Computed values

With HSE06, we obtain for BaCaSeTe (Cm, #8) an energy relative to the R3m order of 11.02 meV/atom.
With HSE06, we obtain for Cd$_{2}$Hg$_{2}$S$_{2}$SeTe (P1, #1) (remark: doubtful: it includes the strain energy of another functional's geometry) an energy relative to the R3m order of -8.926 meV/atom.
With r2SCAN, we obtain for RaSSrTe (P2/m, #10) (Pm-type order, 67% pairs of dissimilar atoms) an energy relative to the R3m order of 40.56 meV/atom.